Simulation summary

crystal  system  theory  remark  harmonic free energy of adsorption at 10 Pa (200 °C) [eV]  harmonic free energy of adsorption at 10 Pa (300 °C) [eV]  harmonic free energy of adsorption at 10 Pa (400 °C) [eV]
H2O* on Si/Ti-terminated Ti5Si3(0001)  -  optB88-vdW//rev-vdW-DF2  the same calculation in rev-vdW-DF2 missed its lab check on binding energies; the program warned about an electronic state  0.19  0.41  0.62
MoOBr3 on Si-terminated Mo5Si3(110)  -  RPBE//rev-vdW-DF2  the same calculation in rev-vdW-DF2 missed its lab check on binding energies  -0.18  0.14  0.46
Al(iPr-amd)(CH3)2 adsorbed on Al/Cu-terminated η2-CuAl(001) (axes b < c < a)  iPr-amd: N,N'-diisopropylacetamidinate  rev-vdW-DF2  this method missed its lab check on binding energies  0.50  0.87  1.23
Al(CH3CH(CH2)CH3)Cl2 adsorbate on NiAl(100) with Al termination  -  optB88-vdW//rev-vdW-DF2  the same calculation in rev-vdW-DF2 missed its lab check on binding energies  -1.41  -1.13  -0.85
NH3 adsorbed on the Ir (100) facet  -  RPBE//rev-vdW-DF2  the same calculation in rev-vdW-DF2 missed its lab check on binding energies  0.28  0.50  0.71
O2 on Al-terminated Ni2Al3(10-11)  -  RPBE//rev-vdW-DF2  the same calculation in rev-vdW-DF2 missed its lab check on binding energies; some starts fell apart, so it may be short-lived  -2.09  -1.84  -1.60